First-principles data

crystal; symmetry; case; method; remark; result
non-crystalline Al2SiO5; -; reaction Si-O + H2 → Si-H + H-O of one molecule with one Si-O bond, one representative site: d(Si–O) = 1.62 Å, attacked Si neighbors 5 O, leaving O neighbors 1 Si + 2 Al, ∠Si–O–X = 93°, 132° from this bond; transition-state theory on r2SCAN+rVV10; "not checked against measurements; a learned potential made the glass; other bonds change too; rough, as the saddle's unstable mode wasn't resolved; the attacked bond doesn't fully break; no tunnelling or back reaction"; "log10 of the pre-exponential factor in s⁻¹ at 25 °C, including the zero-point contribution 10.9; log10 of the pre-exponential factor in s⁻¹ at 400 °C, including the zero-point contribution 11.3; log10 of the pre-exponential factor in s⁻¹ at 900 °C, including the zero-point contribution 11.2"
a-In–Ga–Zn–O with cation ratio In:Ga:Zn = 2:1:3; -; "O atom (bonded to 1 In and 2 Zn; 3.74 Å from the defect) at an O vacancy with one H 3.6 Å away (charge -1; as H on metal; the missing O was bonded to 1 In, 2 Ga and 1 Zn; the metals nearest to the vacant site are Ga at 1.3 Å, In at 1.7 Å, Zn at 2.7 Å, Ga at 3.1 Å and Zn at 3.3 Å)"; DFT-r2SCAN; "not checked against measurements; a learned potential made the glass; metals trap two of the electrons, and in HSE06 such forms are almost never as stable as charge +1; without the cell's charged background, about 0.2 eV higher per unit of positive charge; with the core hole its sign may differ"; "O 1s XPS binding energy shift (initial-state approximation) referenced to the mean of all O sites in the defect-free film -0.64 eV; defect-induced initial-state shift in the O 1s binding energy of the same atom 0.21 eV"
gaseous SeMe(OtBu); -; name: (tert-butoxo)(methyl)selenium; binary-encounter-Bethe (BEB) theory on Hartree-Fock orbitals with an ωB97M-V threshold; not checked against measurements; electron energy at which the ionization cross section peaks 74 eV
wurtzite ZnO; P63mc; Ag on Zn's site next to a vacancy of Zn, charge +1, spin 1, about C1 symmetry, nucleus: O with 3 Zn at 2.01 Å, with the most spin; r2SCAN on HSE06 geometries; the ground state is unsure; "e²qQ/h for ¹⁷O -7.31 MHz; Voronoi atomic spin population ρ 0.594 electrons"